1. bare Mo(110) versus β-Si3N4(0001) with 6.0 OH and 6.0 NH per nm², initial uptake of MoCl5 after the inhibitor pyridine (100 Pa; a layer with a one-molecule gap in each cell wherever it stays), precursor at 10 Pa: transition-state theory on r²SCAN+rVV10 (no better than guessing on published processes) (remark: this method missed its lab check on sticking probabilities; first steps on ideal surfaces, not a film's selectivity; the slab has a lower form; this approach missed its lab check on selectivity; uptake on Mo(110) may be too high; uptake on hydroxylated Si3N4 may be too high) log10(rate on Mo(110) / rate on hydroxylated Si$_3$N$_4$) at 400 °C 4.8, log10(rate on Mo(110) / rate on hydroxylated Si$_3$N$_4$) at 550 °C 4.6